formula	case	method	remark	result
hydroxylated monoclinic ZrO2(-111), with 4.5 bridging OH per nm²	reaction O-AlMe(OiPr)* + H2O → O-Al(OH)(OiPr)* + CH4 (co-reactant's ligand exchange; following O-H* + AlMe2(OiPr) → O-AlMe(OiPr)* + CH4; the grafted Al is bonded to two O of the surface), lateral cell size 1.33 nm²	HSE06-D3(BJ)//r²SCAN+rVV10	not checked against measurements	reaction energy from separated reactants to separated products -1.47 eV; final-state energy with the by-product desorbed, referenced to the isolated reactants (best site found) -1.52 eV; energy of the adsorbed products relative to the separated reactants, prior to desorption -1.64 eV; desorption energy E_des of the gaseous product 0.17 eV
SiH4* → SiH3* + H* step on an Ru(0001) slab with 3.1 Me-amd per nm² already adsorbed	1.59 nm² cell, Me-amd: N,N'-dimethylacetamidinate	rev-vdW-DF2	not checked against measurements; an adsorbed state may be short-lived; it may split as it lands	ΔrE for separately adsorbed species -0.69 eV